DFT results

## baddeleyite-type HfO2, (Al_Hf + Cu_i) complex, charge -1, spin 1/2, about C1 symmetry, nucleus: Hf with 7 O at 2.07 to 2.26 Å and 1 Cu at 2.71 Å, 2.71 Å from the atom with the most spin
DD-PBE0 on HSE06 geometries results
remark: this charge is never the stable one
net spin on the atom (in its Voronoi cell): 0.117 electrons